Relaxed structures from a DFT study of an O vacancy near the interface of SiO2 on the polar faces of 4H-SiC (model 3)

They can include metastable forms and reference structures, such as a clean host or a free molecule. Learned potentials proposed many of the starting structures, and made any amorphous part.

A periodic cell (C91H8O61Si119, charge +1, net moment 1 μB), relaxed in r2SCAN:
279
Lattice="11.0972 0 0 -0.4268 11.089 0 -0.2774 0.1456 26.3739" pbc="T T T"
C 4.123 4.51 0.617
C 3.272 7.495 0.589
C 0.039 0.059 0.745
C 8.033 0.798 0.667
C 5.029 1.533 0.696
C 1.961 2.191 0.75
C 10.13 3.018 0.724
C 7.131 3.774 0.668
C 1.155 5.227 0.744
C 5.51 9.655 0.675
C 9.297 5.972 0.785
C 6.312 6.717 0.757
C 0.333 8.178 0.789
C 8.511 8.992 0.817
C 2.415 10.416 0.84
Si 3.717 2.76 1.233
Si 9.773 1.269 1.268
Si 6.737 2.035 1.303
Si 0.727 3.503 1.33
Si 8.847 4.247 1.311
Si 5.851 4.99 1.305
Si 2.864 5.749 1.268
Si 8.03 7.21 1.336
Si 5.013 7.949 1.296
Si 4.189 10.891 1.278
Si -0.105 6.461 1.362
Si 2.028 8.664 1.372
Si 10.23 9.452 1.401
Si 7.175 10.193 1.364
Si 1.626 0.55 1.617
C 9.732 1.277 3.198
C 6.729 2.023 3.196
C 3.725 2.762 3.166
C 0.749 3.499 3.228
C 8.856 4.237 3.211
C 5.862 4.982 3.196
C 2.886 5.732 3.181
C -0.096 6.459 3.249
C 8.019 7.217 3.227
C 5.012 7.942 3.196
C 7.168 10.165 3.239
C 4.171 10.889 3.197
C 2.041 8.666 3.262
C 10.179 9.426 3.282
C 1.616 0.544 3.409
Si 6.304 0.299 3.843
Si 8.441 2.509 3.831
Si 5.44 3.255 3.817
Si 2.461 4 3.825
Si 7.58 5.474 3.833
Si 4.586 6.216 3.829
Si 6.726 8.432 3.843
Si 3.347 1.048 3.881
Si 0.313 1.792 3.902
Si 10.567 4.735 3.854
Si 1.612 6.943 3.868
Si 9.728 7.695 3.874
Si 3.746 9.168 3.856
Si 0.77 9.886 3.94
Si 8.882 10.653 3.868
C 6.306 0.29 5.742
C 8.441 2.506 5.736
C 5.447 3.25 5.723
C 2.466 3.993 5.735
C 7.583 5.469 5.735
C 4.591 6.211 5.732
C 6.727 8.423 5.743
C 3.334 1.039 5.773
C 0.324 1.782 5.787
C 10.576 4.732 5.755
C 1.615 6.944 5.765
C 9.724 7.688 5.77
C 3.745 9.167 5.757
C 0.766 9.895 5.818
C 8.873 10.643 5.766
Si 5.871 4.977 6.348
Si 1.616 0.546 6.4
Si 9.717 1.279 6.381
Si 6.729 2.015 6.35
Si 3.747 2.766 6.367
Si 0.762 3.507 6.383
Si 8.869 4.235 6.356
Si 2.892 5.713 6.373
Si -0.091 6.456 6.385
Si 8.012 7.193 6.364
Si 5.02 7.93 6.368
Si 2.046 8.661 6.404
Si 10.148 9.408 6.406
Si 7.161 10.144 6.368
Si 4.178 10.888 6.379
C 6.729 2.007 8.243
C 8.879 4.234 8.248
C 5.87 4.973 8.242
C 1.612 0.542 8.303
C 9.722 1.271 8.264
C 3.741 2.76 8.258
C 0.768 3.501 8.281
C 2.889 5.71 8.273
C -0.084 6.46 8.284
C 8.018 7.189 8.254
C 5.017 7.922 8.264
C 2.042 8.661 8.298
C 10.149 9.406 8.303
C 7.163 10.133 8.264
C 4.172 10.881 8.268
Si 7.162 3.741 8.841
Si 8.019 0.772 8.871
Si 5.013 1.524 8.875
Si 2.047 2.271 8.916
Si 10.155 2.991 8.882
Si 4.161 4.476 8.889
Si 1.187 5.224 8.915
Si 9.304 5.966 8.881
Si 6.313 6.699 8.87
Si 3.315 7.425 8.919
Si 0.336 8.182 8.937
Si 8.445 8.901 8.913
Si 5.453 9.645 8.885
Si 2.469 10.386 8.906
Si 10.564 11.134 8.921
C 7.168 3.74 10.713
C 8.019 0.759 10.759
C 5.005 1.519 10.77
C 2.051 2.269 10.838
C 10.16 2.979 10.778
C 4.152 4.472 10.791
C 1.183 5.221 10.83
C 9.321 5.966 10.773
C 6.319 6.698 10.755
C 3.307 7.415 10.837
C 8.451 8.886 10.829
C 5.452 9.636 10.778
C 2.469 10.382 10.805
C -0.541 11.134 10.839
C 0.341 8.192 10.864
Si 6.733 2.009 11.298
Si 8.884 4.233 11.321
Si 5.88 4.97 11.318
Si 1.614 0.525 11.4
Si 9.686 1.281 11.443
Si 0.752 3.497 11.428
Si 8.024 7.141 11.435
Si 5.029 7.905 11.399
Si 7.162 10.123 11.393
Si 4.182 10.872 11.391
Si 3.769 2.764 11.467
Si 2.882 5.686 11.476
Si -0.084 6.461 11.461
Si 2.058 8.674 11.48
Si 10.139 9.412 11.489
C 6.733 1.986 13.114
C 8.914 4.242 13.148
C 5.859 4.973 13.14
C 1.616 0.528 13.276
C 5.032 7.875 13.28
C 7.149 10.103 13.274
C 4.203 10.864 13.289
C 9.654 1.297 13.436
C 0.731 3.496 13.357
C 2.877 5.667 13.444
C -0.059 6.469 13.383
C 8.025 7.094 13.369
C 2.087 8.695 13.431
C 10.13 9.428 13.445
C 3.798 2.762 13.473
Si 6.335 0.322 13.787
Si 0.309 1.753 13.809
Si 3.368 0.991 13.873
Si 8.291 2.653 13.893
Si 5.663 3.289 13.911
Si 10.514 4.754 13.897
Si 7.539 5.258 13.894
Si 4.643 6.134 13.88
Si 6.746 8.343 13.855
Si 1.649 6.972 14.036
Si 9.709 7.658 14.011
Si 3.86 9.146 13.991
Si 0.765 9.913 13.984
Si 8.779 10.639 14.019
Si 2.426 3.926 14.065
C 7.172 3.727 15.133
O 6.44 0.54 15.406
O 3.24 0.789 15.512
O 0.591 1.631 15.511
O 10.22 4.828 15.532
O 4.839 5.94 15.495
H 9.71 7.649 15.495
O 6.72 8.255 15.481
O 4.229 9.132 15.628
O 1.74 7.173 15.671
O 0.809 10.162 15.686
O 8.468 10.68 15.657
O 2.116 3.72 15.754
Si 1.806 0.493 16.158
H 7.169 3.728 16.219
Si 5.568 8.739 16.512
Si 7.11 11.104 16.477
Si 1.167 2.764 16.674
Si 10.505 4.914 17.115
Si 4.717 6.053 17.096
Si 1.858 6.784 17.236
O 6.309 9.948 17.301
O 7.908 1.214 17.473
O 1.784 1.458 17.48
O -0.045 3.405 17.48
O 0.639 5.818 17.542
O 3.182 5.931 17.533
O 5.25 7.527 17.527
O 5.494 4.843 17.801
O 9.326 5.522 18.03
O 1.783 7.961 18.336
Si 7.601 1.673 18.977
O 7.032 3.185 19.028
Si 5.727 4.119 19.228
O 10.524 7.657 19.421
Si 9.626 6.294 19.465
O 6.535 0.68 19.699
O 4.459 3.214 19.674
Si 0.908 8.284 19.679
O 9.005 1.614 19.782
O 1.052 9.912 19.791
O 8.176 6.721 20.004
O 3.712 9.692 20.066
O 2.968 1.061 20.152
O 5.991 5.26 20.335
O 10.416 5.184 20.36
O 5.867 7.92 20.458
Si 2.369 10.569 20.538
Si 3.849 2.252 20.837
Si 6.764 6.609 20.777
O 1.442 7.72 21.117
Si 4.777 8.953 21.077
Si 6.29 0.607 21.314
Si 9.061 1.696 21.394
O 5.036 1.549 21.688
O 9.402 3.199 21.825
Si 10.338 4.506 21.831
O 5.609 10.167 21.778
O 2.97 3.117 21.86
O 10.14 0.67 22.005
O 7.614 1.245 21.988
O 2.733 5.729 22.1
O 3.888 8.081 22.098
Si 2.483 7.313 22.304
O 7.092 6.463 22.358
O 0.669 4.142 22.463
Si 2.262 4.3 22.683
O 9.609 5.584 22.762
O 8.741 9.652 23.256
Si 8.226 6.032 23.423
Si 9.506 11.069 23.449
O 2.013 7.638 23.856
O -0.12 11.027 24.113
O 2.65 4.256 24.266
O 8.664 7.294 24.313
Si 8.059 8.759 24.424
O 9.034 0.85 24.462
O 7.715 4.942 24.47
O 6.452 8.635 24.524
O 5.244 4.121 24.613
O 7.146 2.448 24.657
O 3.959 9.136 24.69
O 5.962 11.121 24.665
O 4.079 6.428 24.761
Si 3.906 4.849 25.13
Si 3.168 7.756 25.052
Si 7.596 1.009 25.187
Si 6.736 3.889 25.187
Si 5.387 9.692 25.193
Si 0.829 0.396 25.563
O 1.372 1.969 25.703
O 8.547 9.453 25.792
O 1.748 10.547 25.788
H 4.755 1.661 25.971
H 9.888 3.184 25.999
H 0.828 5.366 26.019
H 6.053 6.859 26.036
H 9.056 6.134 26.07
H 0.057 8.335 26.065

A periodic cell (C91H8O61Si119, charge -2), relaxed in r2SCAN:
279
Lattice="11.0972 0 0 -0.4268 11.089 0 -0.2774 0.1456 26.3739" pbc="T T T"
C 4.095 4.499 0.571
C 3.255 7.49 0.551
C 0.023 0.054 0.739
C 8.015 0.794 0.659
C 5.01 1.53 0.691
C 1.943 2.189 0.742
C 10.113 3.014 0.722
C 7.112 3.771 0.662
C 1.136 5.223 0.733
C 6.296 6.715 0.742
C 5.492 9.647 0.658
C 9.28 5.968 0.781
C 0.315 8.175 0.786
C 8.495 8.987 0.815
C 2.4 10.415 0.832
Si 3.695 2.759 1.221
Si 9.757 1.266 1.274
Si 6.721 2.027 1.31
Si 0.712 3.5 1.337
Si 8.832 4.242 1.319
Si 5.823 4.991 1.292
Si 2.851 5.744 1.252
Si 8.011 7.206 1.334
Si 4.992 7.941 1.287
Si 4.177 10.887 1.283
Si -0.12 6.456 1.366
Si 2.018 8.658 1.364
Si 10.214 9.45 1.407
Si 7.156 10.19 1.365
Si 1.609 0.55 1.615
C 9.721 1.274 3.198
C 6.72 2.021 3.193
C 3.714 2.762 3.152
C 0.739 3.495 3.228
C 8.846 4.234 3.208
C 5.847 4.977 3.182
C 2.875 5.729 3.168
C -0.106 6.457 3.246
C 8.008 7.213 3.22
C 5.002 7.94 3.189
C 2.035 8.661 3.25
C 7.158 10.161 3.237
C 4.162 10.886 3.192
C 10.17 9.425 3.279
C 1.608 0.542 3.403
Si 6.293 0.298 3.843
Si 8.431 2.508 3.836
Si 5.433 3.25 3.82
Si 2.454 3.999 3.823
Si 7.569 5.468 3.835
Si 4.577 6.213 3.822
Si 6.717 8.43 3.846
Si 3.345 1.046 3.884
Si 0.306 1.79 3.906
Si 10.558 4.732 3.858
Si 1.605 6.941 3.866
Si 9.72 7.692 3.879
Si 3.738 9.168 3.855
Si 0.768 9.881 3.942
Si 8.873 10.65 3.872
C 6.309 0.287 5.741
C 8.446 2.503 5.737
C 5.45 3.249 5.721
C 2.472 3.991 5.732
C 7.586 5.469 5.733
C 4.596 6.208 5.726
C 6.731 8.419 5.742
C 3.338 1.038 5.771
C 0.33 1.778 5.788
C 10.58 4.73 5.755
C 1.621 6.942 5.763
C 9.727 7.687 5.771
C 3.749 9.164 5.755
C 0.771 9.893 5.814
C 8.878 10.64 5.766
Si 1.623 0.542 6.411
Si 9.722 1.276 6.393
Si 6.731 2.016 6.359
Si 3.751 2.764 6.379
Si 0.767 3.505 6.392
Si 8.869 4.235 6.365
Si 5.875 4.974 6.356
Si 2.897 5.71 6.381
Si -0.088 6.456 6.396
Si 8.016 7.191 6.377
Si 5.023 7.927 6.377
Si 2.05 8.662 6.415
Si 10.154 9.406 6.416
Si 7.163 10.141 6.377
Si 4.179 10.886 6.391
C 6.728 2.01 8.244
C 8.878 4.237 8.247
C 5.87 4.975 8.247
C 1.616 0.541 8.306
C 9.726 1.27 8.271
C 3.741 2.761 8.267
C 0.771 3.501 8.283
C 2.892 5.711 8.277
C -0.083 6.463 8.289
C 8.02 7.193 8.264
C 5.018 7.923 8.269
C 2.046 8.662 8.308
C 10.158 9.41 8.306
C 7.164 10.131 8.264
C 4.17 10.882 8.276
Si 8.016 0.773 8.878
Si 5.013 1.525 8.893
Si 2.046 2.267 8.939
Si 10.155 2.994 8.893
Si 7.163 3.744 8.854
Si 4.164 4.476 8.913
Si 1.189 5.226 8.927
Si 9.306 5.967 8.897
Si 6.314 6.699 8.889
Si 3.315 7.426 8.939
Si 8.455 8.911 8.931
Si 5.452 9.648 8.899
Si 2.467 10.39 8.933
Si 10.575 11.136 8.949
Si 0.339 8.185 8.957
C 8.011 0.763 10.749
C 7.169 3.746 10.718
C 5.004 1.521 10.782
C 2.05 2.268 10.846
C 10.154 2.985 10.773
C 4.158 4.472 10.812
C 1.185 5.225 10.826
C 9.322 5.971 10.783
C 6.321 6.7 10.769
C 8.469 8.902 10.834
C 5.45 9.64 10.786
C 2.464 10.392 10.834
C 3.306 7.42 10.851
C 0.345 8.198 10.88
C -0.524 11.14 10.859
Si 6.733 2.016 11.318
Si 9.681 1.279 11.447
Si 0.747 3.497 11.435
Si 8.883 4.235 11.351
Si 5.888 4.969 11.358
Si 5.034 7.908 11.413
Si 7.169 10.132 11.4
Si 4.18 10.881 11.422
Si 1.619 0.543 11.478
Si 3.764 2.758 11.507
Si 2.883 5.682 11.495
Si -0.082 6.463 11.477
Si 8.029 7.159 11.451
Si 2.059 8.681 11.517
Si 10.16 9.428 11.535
C 6.733 1.993 13.121
C 8.916 4.243 13.171
C 5.879 4.968 13.171
C 0.727 3.497 13.317
C 5.042 7.88 13.288
C 7.159 10.106 13.272
C 4.2 10.869 13.312
C 1.631 0.561 13.379
C 9.638 1.281 13.359
C -0.053 6.475 13.391
C 8.042 7.119 13.352
C 3.798 2.752 13.488
C 2.875 5.656 13.451
C 2.098 8.7 13.467
C 10.179 9.444 13.514
Si 6.341 0.327 13.778
Si 6.765 8.349 13.839
Si 0.255 1.772 13.862
Si 8.297 2.643 13.924
Si 10.532 4.744 13.893
Si 4.647 6.131 13.864
Si 3.38 0.998 13.999
Si 5.668 3.281 13.974
Si 7.559 5.26 13.982
Si 1.656 6.965 14.04
Si 9.719 7.665 14.025
Si 3.872 9.149 13.995
Si 8.8 10.652 14.001
Si 2.404 3.89 14.062
Si 0.831 9.969 14.132
C 7.186 3.686 15.165
O 6.441 0.506 15.403
O 0.113 1.821 15.482
O 10.312 4.825 15.538
O 4.827 5.988 15.488
H 9.698 7.608 15.51
O 6.735 8.277 15.474
O 3.452 0.775 15.642
O 4.235 9.137 15.648
O 8.486 10.673 15.646
O 2.063 3.608 15.712
O 1.755 7.115 15.691
O 1.067 10.185 15.803
H 7.199 3.697 16.247
Si 7.136 11.105 16.447
Si 1.026 2.611 16.542
Si 5.592 8.757 16.505
Si 2.449 0.093 16.745
Si 10.556 4.855 17.122
Si 4.747 6.076 17.075
Si 1.885 6.711 17.241
O 6.342 9.958 17.31
O 7.927 1.235 17.432
O 1.722 1.427 17.391
O -0.002 3.383 17.539
O 5.262 7.55 17.532
O 0.653 5.795 17.612
O 3.229 5.889 17.555
O 5.589 4.899 17.767
O 9.339 5.502 17.991
O 1.83 7.889 18.355
Si 7.622 1.706 18.918
O 7.103 3.234 19.015
Si 2.547 10.614 19.106
Si 5.773 4.144 19.172
O 10.487 7.699 19.332
Si 9.61 6.316 19.39
O 4.499 3.217 19.542
O 6.497 0.759 19.614
Si 0.886 8.286 19.626
O 3.819 9.663 19.608
O 1.15 9.9 19.66
O 9 1.579 19.76
O 3.107 0.973 19.897
O 8.155 6.744 19.937
O 10.377 5.238 20.345
O 5.989 5.255 20.327
O 5.836 7.914 20.409
Si 3.829 2.224 20.645
Si 6.755 6.623 20.729
Si 4.697 9.001 20.82
O 1.273 7.713 21.108
Si 6.228 0.656 21.219
Si 9.029 1.686 21.366
O 4.99 1.614 21.605
O 2.881 3.111 21.612
O 5.469 10.211 21.592
O 9.394 3.193 21.776
Si 10.317 4.515 21.786
O 3.717 8.231 21.843
O 7.566 1.235 21.933
O 10.101 0.666 22
O 2.737 5.764 21.996
Si 2.417 7.347 22.205
O 7.104 6.49 22.312
O 0.668 4.172 22.385
Si 2.275 4.301 22.531
O 9.59 5.548 22.77
O 8.733 9.642 23.246
Si 8.206 6.032 23.401
Si 9.487 11.066 23.444
O 2.026 7.645 23.783
O 2.699 4.211 24.107
O -0.141 11.034 24.107
O 8.658 7.29 24.289
O 9.005 0.838 24.448
O 7.666 4.958 24.446
Si 8.05 8.753 24.42
O 6.445 8.636 24.504
O 7.152 2.451 24.646
O 5.235 4.093 24.588
O 3.963 9.113 24.638
O 5.941 11.119 24.646
O 4.05 6.401 24.708
Si 3.158 7.741 25.012
Si 3.884 4.817 25.074
Si 7.573 1.005 25.189
Si 6.721 3.885 25.188
Si 5.373 9.686 25.184
Si 0.808 0.397 25.565
O 1.339 1.975 25.688
O 8.533 9.446 25.785
O 1.734 10.555 25.774
H 4.741 1.656 25.966
H 9.873 3.18 25.997
H 0.796 5.36 26.008
H 6.043 6.858 26.021
H 9.042 6.125 26.066
H 0.033 8.334 26.062

A periodic cell (C91H8O61Si119, charge +2), relaxed in HSE06:
279
Lattice="11.0972 0 0 -0.4268 11.089 0 -0.2774 0.1456 26.3739" pbc="T T T"
C 4.118 4.511 0.629
C 3.269 7.497 0.605
C 8.029 0.798 0.682
C 5.025 1.533 0.712
C 10.127 3.019 0.74
C 7.127 3.773 0.684
C 5.507 9.653 0.691
C 0.035 0.06 0.758
C 1.956 2.19 0.757
C 1.151 5.227 0.76
C 9.293 5.974 0.799
C 6.309 6.718 0.773
C 0.33 8.178 0.805
C 8.51 8.989 0.826
C 2.408 10.418 0.841
Si 9.77 1.271 1.288
Si 6.732 2.034 1.321
Si 3.711 2.757 1.25
Si 0.724 3.503 1.349
Si 8.845 4.248 1.329
Si 5.847 4.991 1.322
Si 2.858 5.75 1.286
Si 5.011 7.948 1.317
Si 4.182 10.892 1.294
Si -0.109 6.46 1.38
Si 8.027 7.211 1.358
Si 2.022 8.668 1.39
Si 10.228 9.451 1.419
Si 7.175 10.19 1.38
Si 1.624 0.551 1.633
C 9.728 1.276 3.208
C 6.726 2.023 3.207
C 3.721 2.762 3.175
C 0.746 3.498 3.24
C 8.853 4.237 3.222
C 5.858 4.981 3.207
C 2.883 5.732 3.191
C 8.015 7.216 3.24
C 5.008 7.942 3.209
C 7.165 10.164 3.249
C 4.167 10.888 3.206
C -0.099 6.459 3.261
C 2.039 8.667 3.272
C 10.176 9.426 3.293
C 1.614 0.543 3.421
Si 8.439 2.509 3.84
Si 5.436 3.255 3.825
Si 2.457 4 3.834
Si 7.577 5.474 3.843
Si 4.583 6.215 3.839
Si 6.3 0.298 3.851
Si 3.344 1.048 3.89
Si 0.31 1.792 3.911
Si 10.564 4.734 3.864
Si 1.608 6.943 3.877
Si 9.726 7.695 3.884
Si 6.723 8.432 3.853
Si 3.742 9.169 3.866
Si 8.879 10.652 3.877
Si 0.767 9.885 3.95
C 6.303 0.289 5.745
C 8.438 2.506 5.74
C 5.445 3.249 5.726
C 2.464 3.993 5.739
C 7.58 5.467 5.739
C 4.589 6.21 5.736
C 6.724 8.422 5.747
C 3.332 1.038 5.777
C 0.322 1.781 5.792
C 10.574 4.732 5.76
C 1.613 6.943 5.769
C 9.722 7.687 5.775
C 3.743 9.167 5.761
C 0.763 9.894 5.823
C 8.871 10.642 5.77
Si 6.727 2.014 6.35
Si 5.869 4.976 6.348
Si 1.614 0.546 6.401
Si 9.714 1.278 6.381
Si 3.745 2.766 6.368
Si 0.76 3.506 6.383
Si 8.867 4.234 6.357
Si 2.89 5.713 6.374
Si -0.093 6.456 6.386
Si 8.01 7.192 6.364
Si 5.017 7.929 6.369
Si 2.044 8.661 6.404
Si 10.145 9.407 6.407
Si 7.159 10.143 6.368
Si 4.176 10.887 6.379
C 6.727 2.005 8.24
C 8.878 4.233 8.245
C 5.868 4.971 8.239
C 1.61 0.541 8.301
C 9.721 1.27 8.262
C 3.739 2.759 8.255
C 0.766 3.5 8.279
C 2.887 5.71 8.27
C -0.085 6.459 8.281
C 8.017 7.187 8.25
C 5.015 7.921 8.261
C 2.041 8.659 8.296
C 10.148 9.405 8.301
C 7.161 10.131 8.26
C 4.17 10.879 8.265
Si 7.161 3.74 8.832
Si 8.017 0.77 8.862
Si 5.011 1.523 8.866
Si 2.046 2.27 8.909
Si 10.154 2.99 8.874
Si 4.159 4.475 8.88
Si 1.186 5.223 8.908
Si 9.303 5.965 8.873
Si 6.311 6.698 8.86
Si 3.313 7.423 8.911
Si 0.334 8.18 8.93
Si 8.443 8.899 8.905
Si 5.451 9.643 8.876
Si 2.467 10.384 8.899
Si 10.562 11.133 8.914
C 8.018 0.756 10.748
C 7.168 3.739 10.702
C 6.318 6.697 10.743
C 5.003 1.517 10.759
C 2.051 2.268 10.83
C 10.161 2.976 10.768
C 4.15 4.471 10.78
C 1.182 5.22 10.82
C 9.322 5.965 10.762
C 3.306 7.413 10.827
C 8.449 8.882 10.818
C 5.451 9.633 10.767
C 2.468 10.38 10.796
C 10.554 11.133 10.831
C 0.34 8.19 10.855
Si 6.732 2.007 11.277
Si 8.885 4.232 11.303
Si 5.879 4.969 11.297
Si 1.612 0.524 11.381
Si 9.683 1.279 11.427
Si 0.752 3.497 11.41
Si -0.085 6.46 11.445
Si 8.022 7.138 11.418
Si 5.029 7.903 11.38
Si 7.161 10.121 11.374
Si 4.182 10.87 11.373
Si 3.77 2.763 11.45
Si 2.881 5.685 11.46
Si 2.058 8.672 11.463
Si 10.136 9.409 11.47
C 6.733 1.982 13.092
C 8.918 4.241 13.132
C 5.858 4.972 13.119
C 1.614 0.528 13.264
C 0.734 3.497 13.341
C 8.024 7.085 13.35
C 5.032 7.871 13.263
C 7.148 10.099 13.256
C 4.204 10.86 13.271
C 9.649 1.298 13.421
C 2.875 5.665 13.431
C -0.058 6.468 13.37
C 2.088 8.693 13.414
C 10.126 9.424 13.422
C 3.804 2.761 13.453
Si 6.337 0.319 13.763
Si 3.371 0.992 13.842
Si 0.303 1.757 13.776
Si 6.748 8.338 13.826
Si 8.288 2.652 13.865
Si 5.665 3.287 13.882
Si 10.518 4.753 13.878
Si 7.539 5.253 13.866
Si 4.643 6.132 13.855
Si 0.76 9.907 13.95
Si 2.432 3.921 14.038
Si 1.648 6.972 14.014
Si 9.705 7.655 13.986
Si 3.861 9.144 13.966
Si 8.778 10.637 13.993
C 7.171 3.725 15.101
O 6.444 0.535 15.385
O 3.236 0.792 15.484
O 0.587 1.64 15.489
O 10.245 4.817 15.523
O 4.83 5.937 15.476
H 9.702 7.651 15.471
O 6.727 8.248 15.454
O 4.23 9.123 15.608
O 8.469 10.672 15.636
O 2.133 3.707 15.738
O 1.739 7.181 15.659
O 0.798 10.157 15.658
Si 1.785 0.499 16.078
H 7.169 3.726 16.185
Si 7.11 11.088 16.444
Si 5.575 8.728 16.473
Si 1.184 2.758 16.648
Si 10.524 4.911 17.099
Si 4.713 6.055 17.066
Si 1.858 6.788 17.211
O 6.302 9.938 17.274
O 1.783 1.422 17.443
O 7.905 1.184 17.462
O 0.003 3.417 17.483
O 0.627 5.851 17.548
O 3.183 5.953 17.531
O 5.255 7.523 17.503
O 5.473 4.835 17.782
O 9.338 5.499 18.023
O 1.785 7.961 18.35
Si 7.606 1.66 18.952
O 7.043 3.175 18.993
Si 5.743 4.108 19.189
Si 9.613 6.277 19.448
O 10.501 7.662 19.417
O 6.51 0.704 19.692
O 4.485 3.179 19.658
Si 0.889 8.223 19.677
O 8.998 1.576 19.771
O 1.077 9.908 19.774
O 8.165 6.711 19.979
O 3.759 9.719 20.012
Si 2.465 10.609 20.005
O 2.953 1.062 20.224
O 5.992 5.234 20.312
O 10.42 5.209 20.365
O 5.854 7.882 20.478
Si 6.773 6.569 20.774
Si 3.891 2.304 20.871
O 1.411 7.772 21.14
Si 4.819 8.941 21.088
Si 6.308 0.629 21.307
Si 9.077 1.68 21.38
O 5.02 1.523 21.702
O 5.612 10.181 21.739
O 2.975 3.158 21.84
O 9.447 3.18 21.777
Si 10.344 4.506 21.825
O 10.126 0.64 22.008
O 7.614 1.274 21.973
O 2.725 5.77 22.093
O 3.813 8.179 22.056
O 7.097 6.418 22.344
Si 2.455 7.341 22.33
O 0.685 4.163 22.444
Si 2.265 4.337 22.69
O 9.599 5.551 22.769
O 8.756 9.643 23.28
Si 8.221 6.007 23.433
Si 9.499 11.068 23.474
O 2.012 7.668 23.869
O -0.123 11.06 24.124
O 2.663 4.268 24.254
O 8.652 7.283 24.295
Si 8.06 8.75 24.441
O 9.01 0.85 24.461
O 7.71 4.923 24.474
O 6.453 8.641 24.523
O 5.243 4.136 24.623
O 7.119 2.439 24.671
O 3.968 9.129 24.695
O 5.956 11.115 24.678
O 4.056 6.432 24.761
Si 3.168 7.763 25.085
Si 7.581 1.008 25.21
Si 6.727 3.883 25.21
Si 3.907 4.856 25.151
Si 5.391 9.688 25.219
Si 0.824 0.405 25.587
O 1.372 1.973 25.729
O 8.541 9.426 25.812
O 1.741 10.555 25.805
H 4.753 1.661 25.988
H 9.886 3.185 26.017
H 0.822 5.365 26.036
H 9.05 6.137 26.084
H 6.05 6.863 26.052
H 0.053 8.336 26.082
